[ωB97X-D3(BJ)] gaseous IrCl2, name: iridium dichloride: Hirshfeld charge of the iridium atom = 0.27 e, Hirshfeld (stockholder) charge of each Cl atom = -0.14 e, Hirshfeld ρs(Ir) = 2.40, Hirshfeld Nα − Nβ for each Cl atom = 0.30
[r2SCAN] regular O atom (as a self-trapping site) near the interface of amorphous HfO2 on amorphous In3GaZn2O8, 6.2 Å into the amorphous HfO2 from interface 2, at a site bonded to 2 Hf, Fermi level at the VBM of amorphous In3GaZn2O8 (remark: one site in one model; not checked against measurements): formation energy referenced to the neutral as-built site, charge state 0 = 0.00 eV
[LDA] wurtzite GaN with substitutional Be (8.33% of cations) and substitutional O (8.33% of anions), stress-free, one quasi-random Ga44Be4N44O4 cell, uniform polarization reversal through the layered hexagonal structure (remark: the same calculation in r2SCAN+rVV10 missed its lab check; real films switch at far lower fields): intrinsic coercive field from the maximum slope of the switching path, forward = 36.1 MV/cm, intrinsic coercive field for backward switching, from the steepest slope of the energy path = 36.5 MV/cm
[PBE0-D3(BJ)//ωB97X-D3(BJ)] gas-phase dissociative electron attachment e⁻ + TaF5(PMe3) → TaF4(PMe3)⁻ (as loosely held pieces) + F (remark: not checked against measurements): thermochemical onset at 0 K = 5.13 eV
[r2SCAN] monoclinic HfO2 [P21/c], defect pair of a F substitutional on O and interstitial N, charge 0, at a 3-fold site of O, C1 symmetry, local vibrational mode: the only one, mainly a stretch of O-N: KE(defect N)/KE(mode) = 0.61, normalized kinetic energy distribution (KED) weight in the mode for a neighboring O atom 1.50 Å away from the defect's N = 0.34
[optB88-vdW//rev-vdW-DF2] reaction Co(acac)2(g) + 2 SiH3Cl(g) → CoSi2(s) + 3 C2H2(g) + 4 CO(g) + 6 H2(g) + 2 HCl(g), acac: acetylacetonate (remark: this method missed its lab check, putting depositions too far uphill): E_elec(products) − E_elec(reactants) = 12.96 eV, Gibbs free energy change at 200 °C for gaseous reactants and products each at 1 bar = 3.47 eV, Gibbs free energy change at 300 °C for gaseous reactants and products each at 1 bar = 1.80 eV, Gibbs free energy change at 400 °C for gaseous reactants and products each at 1 bar = 0.12 eV
[r2SCAN+rVV10] α-cristobalite SiO2(101) with 4.9 NH2 per nm², reaction NH2* + aniline → NHPh* + NH3 (surface group's replacement), 1.63 nm² cell (remark: the surface is metastable, as it has a lower form): change in zero-point energy from the adsorbed initial state to the transition state = -0.08 eV, change in zero-point energy from the separated reactants to the transition state = -0.05 eV, ΔZPE_ads (pre-reaction state) = 0.03 eV, zero-point contribution to the reaction energy, with reactants and products each at infinite separation = -0.07 eV
[transition-state theory on rev-vdW-DF2//r2SCAN+rVV10] Ge(001) surface with a 2×1 surface unit cell and H termination, reaction H* + H* → H2(g) (recombinative desorption) with one atom from each of two neighbouring top atoms that aren't dimerised (GeH-H and GeH-H), 2.56 nm² cell (remark: r2SCAN+rVV10 missed its lab check on barriers; a lower path may exist): log₁₀ of the first-order rate constant for barrier crossing at 300 °C, in s⁻¹ = -0.3, log₁₀ of the first-order rate constant for barrier crossing at 400 °C, in s⁻¹ = 2.1, log₁₀ of the first-order rate constant for barrier crossing at 500 °C, in s⁻¹ = 3.8
[r2SCAN+rVV10//rev-vdW-DF2] SiH4* + Cl* → SiH3* + HCl* on Si-terminated TaSi2(10-12) (remark: the same calculation in rev-vdW-DF2 missed its lab check; only an estimate, as no saddle converged): E_act vs. separately adsorbed reactants = 1.84 eV
[r2SCAN] InP:Si (F-43m, N_Si = 3.1×10²⁰ cm⁻³, 1.56% of In sites), periodic array of neutral dopants, at the undoped r2SCAN+rVV10 lattice, no spin-orbit coupling (remark: the same calculation in HSE06 missed its lab check): calculated doping-induced band gap change between the host-like band edges = -0.052 eV
[r2SCAN+rVV10] hydroxylated α-Al2O3(0001) surface with 15.3 bridging OH groups per nm², band of the O-H stretch of OH bonded to two Al (the higher in wavenumber of 2 such; one mode per cell) at the reacting site before the step O-H* + SiH3(NSi2H6) → O-SiH3* + disilazane, 1.4 nm² cell (remark: such values missed their lab check in r2SCAN+rVV10): harmonic vibrational frequency = 3865 cm^-1, anharmonic frequency (Morse estimate) = 3677 cm^-1, harmonic frequency of the deuterated isotopologue (D replacing H) = 2813 cm^-1
[r2SCAN] AlCV2 [P63/mmc], interstitial Ru (remark: not checked against measurements): E_sol(Ru) vs. bulk Ru = 2.96 eV
[one-shot HSE06 on r2SCAN+rVV10 orbitals and geometries] freestanding (-111)-oriented monoclinic ZrO2 (P21/c) thin film with a thickness of 5 cation layers, with 2 × (O replaced by NH) on each face per 44 Å² cell (remark: not checked against measurements; sensitive to the arrangement of H; the k-mesh can miss a band edge): two-surface average ionization energy (IE) = 6.21 eV, electron affinity referenced to the mean vacuum level of the two surfaces = 1.37 eV, calculated energy gap (counting any surface states) = 4.8 eV
[DD-r2SCAN] GaN, interstitial Ti, net spin 0 μB at charge +4 and 1 μB at charge +3 (remark: an unsure charge correction; from an extrapolated curve; such barriers missed their lab check, and real ones can be far lower): classical electron trapping barrier from configuration-coordinate potential energy curves, defect charge +4 before capture = 1.41 eV
[scalar-relativistic r2SCAN] Mn + Nb system (two neutral atoms in free space), lowest electronic state found: HOMO eigenvalue at an interatomic distance of 0.25 Å = -5.62 eV, HOMO eigenvalue at an interatomic distance of 0.3 Å = -5.68 eV, HOMO eigenvalue at an interatomic distance of 0.35 Å = -5.43 eV, HOMO eigenvalue at an interatomic distance of 0.4 Å = -5.91 eV, HOMO eigenvalue at an interatomic distance of 0.45 Å = -4.68 eV, HOMO eigenvalue at an interatomic distance of 0.5 Å = -3.65 eV
[r2SCAN with semicore states] a-In–Ga–Zn–O with cation ratio In:Ga:Zn = 2:2:1, In atom (bonded to 5 O at 2.04 to 2.47 Å), defect-free, quenched sample 4 (remark: such values missed their lab check, which had only other elements; a learned potential made the glass): QCC C_Q for In-115 = -180 MHz